Calculations on the recoil ejection of NH4 from the surface of aminated monoclinic HfO2(001), with 3.8 bridging NH2 and 3.8 bridging OH per nm², then modified (added HCl: 5.7 per nm²) (NH4 kicked as a whole along the outward surface normal, no covalent bonds to the surface, N 0.54 Å below the highest atom, 1.06 nm² cell, 0 K) with PBEsol on r2SCAN geometries (remark: not checked against measurements; it's an ion on the surface but leaves neutral, so this includes moving an electron) yield a rigid separation energy of neutral NH4 from the surface (no atoms relaxed) of 5.43 eV.